Computed values

DFT (r2SCAN) run on Co₄Ir (No. 74) finished: Co–Co nearest-neighbor distance = 2.28 Å, Co–Ir nearest-neighbor distance = 2.51 Å
r2SCAN+rVV10 run on C₁₀H₈O₄N₆ (No. 2) finished: C–H nearest-neighbor distance = 1.08 Å, N–N nearest-neighbor distance = 1.13 Å, C–O nearest-neighbor distance = 1.20 Å, C–C nearest-neighbor distance = 1.38 Å